Ti5Sb in No. 189
functional: DFT-r2SCAN
ε2^inter(3 eV): 16
ε2^inter(5 eV): 6.6

Al3Cu2IrSc3 in No. 189
functional: DFT-r2SCAN
ε2^inter(3 eV): 10
ε2^inter(5 eV): 9.5